Task: estimate the DFT (PBE) result for the (100) facet of Al3NAs2 in I-4m2 (9.4 Å slab).
Answer: VBM depth below vacuum 4.7 eV

Task: estimate the DFT (PBE) result for Hf2GeN2O3 in Cmc2_1 (remark: doubtful: it includes the strain energy of another functional's geometry).
Answer: energy relative to the composition-weighted average of Hf3N2O3 and Ge3N2O3 in their Cmcm forms 57.98 meV/atom

Q: What does SevenNet-l3i5 (machine-learned potential) give for a neutral La-on-Y antisite in LaYAl2O6 in R32 (40-atom cell, from the pure elements)?
A: The defect formation energy is -0.2 eV.

Task: estimate the PET-OMat-S (machine-learned potential) result for InAuCuSb in P3m1.
Answer: bulk modulus B_0 79 GPa

Task: estimate the DFT (PBEsol) result for AuAg3 in P6_3/mmc.
Answer: mean atomic volume 17 A^3/atom

Q: What does PET-OMAD-S (machine-learned potential) give for a neutral vacant Cu site in CuGeAs in F-43m (24-atom supercell, referenced to the pure elements)?
A: The defect formation energy is 0.1 eV.

Task: estimate the r2SCAN+D4 result for the (001) facet of silver diphosphide (AgP2) in P2_1/c (7.2 Å slab).
Answer: VBM depth below vacuum 5.1 eV

Task: estimate the DFT-LDA result for IrSbS in Pmn2_1.
Answer: enthalpy of formation -0.6 eV/atom